Calculated properties

Crystal & Case & Theory & Remark & Stable charge across the gap of amorphous InGa3Zn2O8 [e] \\
\hline
boron interstitial near the heterointerface of an amorphous Al$_{2}$O$_{3}$ film on amorphous InGa$_{3}$Zn$_{2}$O$_{8}$ & 1.4 Å into the amorphous InGa3Zn2O8 from interface 2, bonded to 4 O at charge +3, bonded to 1 Ga + 2 O at charge +1 & DFT-HSE06 & one site in one model; shallow levels aren't counted; includes a wider rearrangement of the stack; its depth differs with its charge & 3 \\